First-principles data

r2SCAN+U shifted to the HSE06 gap run on triclinic MgMnVP2O8F2 (P1) finished: refractive index at 589 nm (at 47° from a) = 1.65, refractive index at 589 nm (at 38° from b) = 1.83, refractive index at 589 nm (at 30° from c) = 3.50
r2SCAN run on orthorhombic intermetallic Y12Co5Ga (Immm) finished: volume = 24 Å³ per atom
r2SCAN run on trigonal V2O2CN2 (P-3m1) finished: formation energy = -1.4 eV per atom
r2SCAN+rVV10 run on monoclinic SiICl2 (C2/m) finished: energy above hull = 42 meV/atom, cohesive energy = 3.25 eV/atom, density = 2.74 g/cm³, formation energy with spin-orbit coupling = -1.021 eV/atom
r2SCAN run on tetragonal strontium scandium tin oxide Sr2Sc2Sn2O (I4/mmm) finished: quadrupole coupling size (Sc) = 5.07 MHz, highest NQR line (Sc) = 1.01 MHz, field gradient Vzz (Sn) = -0.15 ×10²¹ V/m², field gradient's asymmetry (Sn) = 0.00, field gradient Vzz (O) = -1.14 ×10²¹ V/m², field gradient's asymmetry (O) = 0.00
r2SCAN run on monoclinic tantalum vanadium nitride TaV2N (C2/m) finished: field gradient Vzz (Ta) = -6.29 ×10²¹ V/m², field gradient's asymmetry (Ta) = 0.75, quadrupole coupling size (Ta) = 482 MHz, highest NQR line (Ta) = 97.1 MHz, field gradient Vzz (V) = -2.79 ×10²¹ V/m², field gradient's asymmetry (V) = 0.45
r2SCAN+U run on SrMnTaO5 (C2/c) finished: electron density of states mass = 8.4 m_e, effective density of conduction states at 300 K = 6.1e+20 per cm³, distance to the next conduction band of its spin = 1.90 eV, hole mass = 4.1 m_e, hole density of states mass = 5.7 m_e, effective density of valence states at 300 K = 3.4e+20 per cm³
r2SCAN+rVV10 run on Rb2In2Sb3 (P21/c) finished: mean Bader basin volume (Rb) = 31.1 Å³, mean Bader basin volume (In) = 26.3 Å³, mean Bader basin volume (Sb) = 47.0 Å³
r2SCAN run on Ca2ScPd2 (P4/mbm) finished: electrons per atom (filled shells, Sc 3d) = 1.7, band centre from the Fermi level (filled shells, Sc 3d) = -1.52 eV, electrons per atom (filled shells, Pd 4d) = 9.5, band centre from the Fermi level (filled shells, Pd 4d) = -3.16 eV
r2SCAN run on orthorhombic thallium iron selenide TlFe2Se2 (Cmcm) finished: bulk over shear modulus = 2.19, longitudinal sound speed = 3.08 km/s, transverse sound speed = 1.64 km/s, mean sound speed = 1.84 km/s, Debye temperature = 196 K, minimum lattice thermal conductivity = 0.45 W/(m K)
r2SCAN run on orthorhombic intermetallic Ca3Mg2In9 (Immm) finished: width of hyperbolic range = 0.00 eV, mean interband ε2 from 800 to 2500 nm = 37
r2SCAN run on tetragonal intermetallic Zr6ZnAl (P4/mmm) (remark: metallic, and in good metals electrons carry most of the heat) finished: bulk over shear modulus = 1.87, longitudinal sound speed = 5.15 km/s, transverse sound speed = 2.88 km/s, mean sound speed = 3.20 km/s, Debye temperature = 347 K, minimum lattice thermal conductivity = 0.80 W/(m K)